- wurtzite GaN, Cl_{i} diffusion, path: the lowest for long-range travel within one plane, charge -1: PBEsol (remark: a rival form or path lies close; not checked against measurements) migration volume (positive if pressure raises the barrier) 4.9 Å³, slope of the migration barrier with tensile biaxial strain in the (001) plane -155 meV/%, slope of the migration barrier with tensile strain under uniaxial stress along [100] (minimum over orientations) -62 meV/%, slope of the migration barrier with tensile strain under uniaxial stress along [100] (maximum over orientations) -31 meV/%
- wurtzite AlN, Au_{i} diffusion, path: the lowest for long-range travel within one plane, charge -1: HSE06 (remark: a rival form or path lies close; not checked against measurements) migration volume (positive if pressure raises the barrier) 2.8 Å³, slope of the migration barrier with tensile biaxial strain in the (001) plane -39 meV/%, slope of the migration barrier with tensile strain under uniaxial stress along [100] (minimum over orientations) -34 meV/%, slope of the migration barrier with tensile strain under uniaxial stress along [100] (maximum over orientations) 21 meV/%
- monoclinic GaInO4Zn (P2/m, No. 10), Au_{i} diffusion, with its cations ordered, path: the lowest for long-range travel along one line, charge +1: r2SCAN (remark: depends on the cell's size; a rival form or path lies close; not checked against measurements) migration volume (positive if pressure raises the barrier) -3.8 Å³, slope of the migration barrier with tensile biaxial strain in the (001) plane 146 meV/%, slope of the migration barrier with tensile strain under uniaxial stress along [100] 104 meV/%
- C (Fd-3m), N migration by the interstitial mechanism, path: the lowest for long-range travel, charge 0: HSE06 (remark: the same calculation in r2SCAN missed its lab check) migration volume (positive if pressure raises the barrier) 0.0 Å³, slope of the migration barrier with tensile biaxial strain in the (001) plane (minimum over orientations) -103 meV/%, slope of the migration barrier with tensile biaxial strain in the (001) plane (maximum over orientations) 164 meV/%, slope of the migration barrier with tensile strain under uniaxial stress along [110] (minimum over orientations) -188 meV/%, slope of the migration barrier with tensile strain under uniaxial stress along [110] (maximum over orientations) 186 meV/%